Computed values

wurtzite Al0.67Sc0.33N alloyed with Si at 2.08% of the metal sites and C at 2.08% of the non-metal sites, zero stress, one Al31Sc16SiCN47 special quasirandom structure (SQS) | DFT (PBEsol) (remark: not checked against measurements) | unit-cell edge length a: 3.271 Å | cell parameter c: 4.963 Å
zinc-blende AlN doped with 18.8% Ca on the cation sublattice and compensated by 6.25% vacancies on the N sublattice, zero stress, one Al39Ca9N45 special quasirandom structure (SQS) | r2SCAN+rVV10 (remark: not checked against measurements) | unit-cell edge length a: 4.531 Å
planar-constrained hexagonal h-GaN with 16.7% of the cations replaced by Ca and 8.33% by Ta, zero stress, one Ga36Ca8Ta4N48 special quasirandom structure (SQS) | DFT (PBEsol) (remark: not checked against measurements) | unit-cell edge length a: 3.470 Å | cell parameter c: 4.614 Å
wz-AlN:Mg,Si with 8.33% Mg and 8.33% Si as percentages of all cation sites, (0001) epitaxial film, -3% biaxial strain, alloy modeled by one Al40Mg4Si4N48 SQS | r2SCAN+rVV10 (remark: not checked against measurements) | unit-cell edge length a: 3.016 Å | cell parameter c: 5.065 Å
Ti-alloyed polar Pca2₁ ZrO2 with Ti on 6.25% of cation sites, (001) epitaxial film, -2% biaxial strain, alloy modeled by one Zr30Ti2O64 SQS | DFT (LDA) (remark: not checked against measurements) | unit-cell edge length a: 5.097 Å | b-axis lattice parameter: 4.895 Å | cell parameter c: 5.086 Å
wz-AlN:Ca,Ta with 4.17% Ca and 2.08% Ta as percentages of all cation sites, zero stress, one Al45Ca2TaN48 special quasirandom structure (SQS) | DFT (r2SCAN) (remark: not checked against measurements) | unit-cell edge length a: 3.144 Å | cell parameter c: 5.013 Å
wz-AlN:Zn,Ti with 16.7% Zn and 16.7% Ti as percentages of all cation sites, (0001) epitaxial film, 0% biaxial strain, alloy modeled by one Al32Zn8Ti8N48 SQS | DFT (r2SCAN) (remark: not checked against measurements) | unit-cell edge length a: 3.168 Å | cell parameter c: 5.039 Å
yttrium-doped GaN, rocksalt phase, doping level 33.3% of cation sites, zero stress, one Ga32Y16N48 special quasirandom structure (SQS) | r2SCAN+rVV10 (remark: not checked against measurements) | unit-cell edge length a: 4.558 Å
Hf-doped zinc-blende Al0.75Sc0.25N (12.5% of cation sites) with 4.17% compensating cation vacancies, zero stress, one Al28Sc12Hf6N48 special quasirandom structure (SQS) | DFT (LDA) (remark: not checked against measurements) | unit-cell edge length a: 4.541 Å
Y/Ta co-substituted Pca2₁ ZrO2 (Y on 3.12% of cation sites, Ta on 3.12% of cation sites), zero stress, one Zr30YTaO64 special quasirandom structure (SQS) | hybrid DFT (HSE06) (remark: not checked against measurements) | unit-cell edge length a: 5.272 Å | b-axis lattice parameter: 5.061 Å | cell parameter c: 5.088 Å
(Zn, Ti)-codoped AlN in the rocksalt structure (8.33% and 8.33% of cation sites, respectively), zero stress, one Al40Zn4Ti4N48 special quasirandom structure (SQS) | DFT (PBEsol) (remark: not checked against measurements) | unit-cell edge length a: 4.088 Å
TiO2:Al (rutile, 2 Al_Ti + 1 V_O in 8 f.u.), lowest-energy configuration found, (100) film under +2% biaxial strain, space group P1, ideal rutile axes | DFT (LDA) (remark: not checked against measurements) | unit-cell edge length a: 4.398 Å | unit cell parameter b: 4.594 Å | unit-cell edge length c: 2.986 Å | volume per formula unit: 30.15 Å3 | maximum angular distortion of the unit cell from 90°: 1.8 deg